Calculated properties

compound; system; theory; remark; log10 of the uptake rate on Ru(0001) over that on chlorinated cristobalite (150 °C); log10 of the uptake rate on Ru(0001) over that on chlorinated cristobalite (250 °C); log10 of the uptake rate on Ru(0001) over that on chlorinated cristobalite (350 °C)
bare Ru(0001) versus α-cristobalite SiO2(101) with 4.9 Cl per nm²; "initial uptake of tricarbonyl(trimethylenemethane)ruthenium after the inhibitor aniline (100 Pa; a full layer wherever it stays), precursor at 10 Pa"; transition-state theory on r2SCAN+rVV10 (no better than guessing on published processes); "this method missed its lab check on sticking probabilities; first steps on ideal surfaces, not a film's selectivity; this approach missed its lab check on selectivity; uptake on Ru(0001) may be too high"; 20.6; 17.2; 14.9